Calculated properties

According to r²SCAN, the (211) Nb2OF5 surface (No. 139) has a surface energy of 0.62 J/m².
According to r²SCAN, the (103) Tm3AsS2 surface (No. 71) (remark: on (103), N next to Tm, H to As and Tm) has a barrier to splitting adsorbed NH3 in r2SCAN of 1.51 eV, a barrier to splitting gaseous NH3 in r2SCAN of 0.59 eV and a transition-state energy for splitting NH3 in r2SCAN of 0.587 eV.